Q: What does r2SCAN+rVV10 give for the reaction C=C + HF → C(F)-CH of one molecule with one C=C bond in C96H54 model of a-C:H at 36 at% H (at one 1.35 Å bond picked for a low transition state, with the attacked C bonded to 3 C, and the double bond's other C to 3 C at angles of 109° and 115° to the bond) (remark: the glass is a bond-switching model)?
A: The zero-point correction to the energy of the molecule beside the bond before it reacts (relative to the free gas and the empty glass) is 0.06 eV, the zero-point correction to the transition-state energy (relative to the free gas and the empty glass) is 0.05 eV and the zero-point correction to the reaction energy (from the free gas and the empty glass) is 0.13 eV.

Task: estimate the r2SCAN+rVV10 result for the reaction C-H* + RuO4 → C-(RuO4·H)* on amorphous SiO2 surface with a Si-CH3 density of 4.1 nm⁻² (cell footprint 1.45 nm²) (remark: this method missed its lab check on barriers; may include the release of crowding strain; one patch of a glass that a learned potential made; the slab may have a lower form).
Answer: transition-state energy (relative to the separated reactants) 0.83 eV

Q: What does HSE06 ΔSCF on r2SCAN geometries give for a Ga atom (neighbours O at 1.84, 1.85 and 1.89 Å; H at 1.59 Å; nearest metal In at 2.99 Å; 1.59 Å from the defect) at an O vacancy holding one H (charge +1; as H on metal; the missing O was bonded to 3 In and 1 Ga; nearest metals Ga at 1.8 Å, In at 2.3 Å, In at 2.4 Å, In at 2.8 Å and In at 3.7 Å) in amorphous oxide of In and Ga in the atomic ratio 3:1 (remark: not checked against measurements; a learned potential made the glass; without the cell's charged background, about 0.2 eV higher per unit of positive charge)?
A: The core-level Ga 2p binding-energy shift (relative to its element's mean in the defect-free film) is 0.33 eV.

Task: estimate the binary-encounter-Bethe (BEB) theory on Hartree-Fock orbitals with an ωB97M-V threshold result for gaseous IrH(CO) (name: carbonylhydridoiridium) (remark: not checked against measurements; Hartree-Fock's electronic state may differ from DFT's).
Answer: total electron-impact ionization cross section at 10 eV 0.311 Å², total electron-impact ionization cross section at 12 eV 1.01 Å², total electron-impact ionization cross section at 15 eV 2.27 Å², total electron-impact ionization cross section at 20 eV 4.25 Å², total electron-impact ionization cross section at 30 eV 7.08 Å² and total electron-impact ionization cross section at 50 eV 9.29 Å²

Q: What does r²SCAN give for Cl solute atom at the [001] symmetric tilt Σ5 (310) grain boundary in face-centred cubic Cu (substitutional at a Cu site 1.6 Å from the GB plane, one solute per 0.81 nm²) (remark: this method missed its lab check)?
A: The segregation energy from a substitutional site in bulk Cu (negative if bound) is -0.62 eV.

Q: What does r²SCAN give for V_OH defect (one H inside an O vacancy) in amorphous In2O3 (averaged over sites) (remark: a learned potential made the glass; not checked against measurements; in r2SCAN it would probably ionise first at some sites)?
A: The lowest single-hop barrier (charge +1, from H on metal to a hydroxyl) is 1.18 eV.

Q: What does HISS give for a near-interface Si dangling bond with three Si neighbours in HfO2/SiO2/Si(001) (0.4 Å into the Si from interface 1, the upper (001) face of Si against SiO2, total charge +1, reaction: Si-H + H on an anion → bare Si + H2) (remark: one path at one site in one model; the reactants have a lower arrangement; the products have a lower arrangement; the same calculation in HSE06 missed its lab check)?
A: The reaction energy (final less initial state) is 0.44 eV.

Q: What does r²SCAN give for an O atom (bonded to 3 In; to 4 In without the defect; 3.09 Å from the defect) at an O vacancy holding two H (charge 0; as two H on metals; the missing O was bonded to 4 In; nearest metals In at 2.1 Å, In at 2.2 Å, In at 2.7 Å, In at 3.0 Å and In at 3.5 Å) in amorphous oxide of In and Zn in the atomic ratio 2:1 (remark: not checked against measurements; a learned potential made the glass; the structure isn't a minimum in HSE06; with the core hole its sign may differ)?
A: The initial-state O 1s binding-energy shift (relative to its element's mean in the defect-free film) is -0.78 eV and the initial-state O 1s binding-energy shift (relative to the same atom without the defect) is -0.12 eV.